Computed values

[r2SCAN+rVV10 with HSE06 band edges] SrF₂(111)/Mg₂NF(101) interface, fit 2: band offset VBM(SrF₂) − VBM(Mg₂NF) = -5.09 eV, band offset CBM(SrF₂) − CBM(Mg₂NF) = 0.310 eV